formula; symmetry; case; method; remark; result
gas-phase ligand exchange Cu(iPr-amd) + SiH2Cl2 → CuH + SiHCl2N(C(CH3)(NCH(CH3)2))(CH(CH3)2); -; iPr-amd: N,N'-diisopropylacetamidinate; ωB97X-D3(BJ); -; "new Cu–H bond length in the first product 1.49 Å; MBO of the newly formed Cu–H bond in product 1 1.02; Hirshfeld partial charge on the Cu atom of the first product 0.20 e"
cubic hafnium nitride (HfN); Fm-3m; freestanding 1.8-nm-thick (100)-oriented thin film, 8 atomic layers thick, [011] transport direction, T = 300 K; RPBE on rescaled r2SCAN geometries; not checked against measurements; "ballistic conductance per unit width 22.4 G₀/nm; area-specific ballistic conductance G_bal/A 0.951 ×10¹⁵ S/m²; bulk-normalized ballistic conductance per area 0.841; conductivity relative to bulk at the same constant relaxation time 0.753"
an extra Ar atom in amorphous WN; -; mean over cells, most stable site half filled in equilibrium with ideal Ar gas; PBEsol on rescaled r2SCAN geometries; "not checked against measurements; a most stable site has a host atom moved to another place, and a lower one may have been missed; a learned potential made the glass"; "common logarithm of the gas pressure p (bar) at 25 °C 66.7; common logarithm of the gas pressure p (bar) at 100 °C 54.6; common logarithm of the gas pressure p (bar) at 400 °C 33.2"
cubic yttrium oxide; -; H at an interstitial site (H_{i}), spin state with total moment 1 μB for defect charge 0 and 0 μB for defect charge -1, metastable form of the defect at charge 0; HSE06; "one charge is never the lowest (negative U); such barriers missed their lab check, and real ones can be far lower"; "classical e⁻ capture barrier (CCD curve crossing, q_initial = 0) 0.89 eV; Marcus activation energy for electron capture by the defect in charge state 0 1.13 eV"
monoclinic IGZO (InGaZnO4); P2/m; defect pair of Hf at the In position and W at the In position (Hf_{In}–W_{In}), cation-ordered, two In sites, one 6-fold O-coordinated at a mean 2.19 Å, the other 6-fold O-coordinated at a mean 2.19 Å, total moment 1 μB (charge +3) and 2 μB (charge +2), metastable at charge +3; DD-r2SCAN; "the pair isn't bound at some charges; such barriers missed their lab check, and real ones can be far lower"; "Marcus activation energy for electron capture by the defect in charge state +3 0.04 eV; classical activation energy for hole capture at charge +2, from the CC diagram 0.92 eV; Marcus barrier for hole capture in charge state +2 0.73 eV"
Ru54Al36N10 in the amorphous state; -; melt-quenched, static structure; PBEsol + Kubo-Greenwood; "the same calculation in r2SCAN missed its lab check on glasses; a learned potential made the glass"; residual electrical resistivity ρ_res 194 μΩ-cm
bixbyite indium oxide; Ia-3; Be at the In position (Be_{In}), charge 0, spin 1/2, on the In site with 6 O at a mean 2.19 Å, about C1 symmetry, nucleus: In with 6 O at 2.13 to 2.28 Å, 4.75 Å from the atom with the most spin; PBEsol on HSE06 geometries; a lower, rearranged state exists; "CQ(¹¹⁵In) -86.2 MHz; net spin within the atom's Voronoi cell 0.002 electrons"
(101) surface of α-cristobalite SiO2 with 4.9 Q³ silanols/nm²; -; band of the C-H stretch of CH bonded to two C and Ru (5 modes per cell) at the reacting site before the step O-Ru(C5H5)(CO)2* + H2O → O-Ru(OH)(CO)2* + CpH (earlier: RuCpEt(CO)2 binds at O-H and loses Et as C2H6), computational cell 1.6 nm² in area; PBEsol; such values missed their lab check in r2SCAN+rVV10; intensity-weighted average harmonic wavenumber 3158 cm-1
germanium-I; -; defect pair of substitutional Al and substitutional Bi (Al_{Ge}–Bi_{Ge}), at the measured lattice, charge 0, C3v symmetry, local vibrational mode: the 2nd highest of 2, mainly a stretch of Bi-Al; r²SCAN; -; "KE(defect Al)/KE(mode) 0.76; kinetic energy distribution (KED) fraction for one bismuth atom 2.67 Å from the defect's aluminum 0.05; kinetic energy fraction of the mode localised on the largest contributor of the 3 Ge neighbours at 2.42 Å from the defect Al 0.04; fraction of the mode's kinetic energy on a Ge atom 2.42 Å from the defect's Al atom (2nd largest fraction among 3 such atoms) 0.04; kinetic energy fraction of the mode localised on the 3rd largest contributor of the 3 Ge neighbours at 2.42 Å from the defect Al 0.04; vibration angle of the defect's Al atom from a ⟨111⟩ direction 0 deg"
substitutionally V-doped HfS2 (P-3m1, 4.17% of Hf sites, 6.2×10²⁰ cm⁻³); -; ordered uncharged dopants in a bulk layered crystal, r2SCAN+rVV10-optimized lattice of the undoped material, spin-orbit effects ignored; LAK on r2SCAN+rVV10 geometries; not checked against measurements; "zone-folding-corrected conduction-band group velocity relative to the undoped band's, at the Fermi level that one electron per dopant would give 0.94; unfolded conduction band (CB) weight at the Fermi level for an electron density equal to the dopant density 72 %; V-projected weight of the conduction band at the EF expected for one electron per dopant 13 %; pre-doping CB weight on the replaced atom at EF for 1 e⁻ per dopant 3.4 %"
Sc-doped Σ9 (221)[1-10] symmetric tilt grain boundary in bcc Mo; -; 1 solute atom per 0.89 nm²; r²SCAN; not checked against measurements; ΔE_seg,FS from substitutional bulk Mo, minimum-energy site on either fracture surface, negative if bound -1.65 eV
aminated monoclinic HfO2(001), with 3.8 bridging NH2 and 3.8 bridging OH per nm²; -; "band of the O-H stretch of hydrogen-bonded OH bonded to two Hf (the higher in wavenumber of 2 such; one mode per cell) at the reacting site after the step N-H* + MoO2Cl2 → N-MoO2Cl* + HCl, 1.1 nm² cell"; r2SCAN+rVV10; "not checked against measurements; the product may have lower forms"; IR intensity per cell with the field normal to the surface 0.9 km/mol
clean anatase TiO2(101) surface; -; ordered monolayer of the carboxylic acid C12H24O3 (R-COOH → RCOO* + H*, R = 11-hydroxyundecyl, H* on a surface anion); r2SCAN+rVV10 on rev-vdW-DF2 geometries; this kind of calculation missed its lab check; most favourable monolayer density in terms of energy per molecule (of 2.58, 3.45 and 5.17) 2.58 molecules/nm²
α-phase Al2O3(0001), bare before modification, O replaced by 2 F, 7.3 per nm²; -; recoil ejection of AlF from the surface, kick away from the surface along its normal, on AlF as a whole incl. bridging ligands, 2 Al-O, 3 Al-F and 1 F-Al anchoring bonds, Al 1.30 Å below the topmost atom, 1.37 nm² cell, 0 K; r²SCAN; not checked against measurements; energy to remove a neutral AlF fragment to infinity without any relaxation 13.77 eV
cubic cobalt (Co); Fm-3m; freestanding [100]-oriented nanowire, 1 nm in diameter,, 26 atoms in one repeat length; r2SCAN on rescaled PBEsol geometries; not checked against measurements; "energy per atom relative to the bulk crystal at 0 K 0.751 eV per atom; effective surface energy γ_eff at 0 K (excess energy per nominal area) 2.80 J m⁻²"
amorphous ternary oxide containing gallium and zinc in a mole ratio of 5 to 1; -; Ga atom (bonded to 4 O at 1.80 to 1.90 Å) (the lower in coupling of 2 such), quenched structure 3, no defects; LAK on r2SCAN geometries; "such values missed their lab check; a learned potential made the glass"; ⁷¹Ga NMR quadrupolar coupling parameter C_Q -15.4 MHz